compound & symmetry & system & functional & result \\
\hline
LaIrO$_{3}$ (001) surface & Pnma & - & r2SCAN meta-GGA & γ$_{surf}$ 1.57 J/m² \\
Ta$_{3}$Ge & Cmcm & - & DFT (PBEsol) & cell volume per atom 17.1 Å^3/atom \\
BeMnO$_{2}$ & I$\bar{4}$2d & temperature: 300, grain: 20 & r2SCAN+U & four-phonon contribution to the total scattering rate of heat-carrying phonons at 300 K (BTE, r2SCAN+U) 5.9 %; thermal-conductivity-weighted median phonon mean free path Λ$_{50}$ at 300 K (Boltzmann transport, r2SCAN with Hubbard U) 100.1 nm \\
Zr$_{3}$Mo$_{3}$SiC$_{5}$ & R3m & - & DFT (PBEsol) & Allen–Dynes logarithmic average frequency 19.4 meV; λ$_{L}$ (clean limit) 119 nm; superconducting coherence length in the clean limit 21 nm; superconducting gap variation over the Fermi surface 56 %; λ × mean-squared phonon energy 704 meV² \\